DFT results

* tetragonal MgNaAsO4 (I-4), under 10 GPa: HISS theoretical smallest direct gap 7.508 eV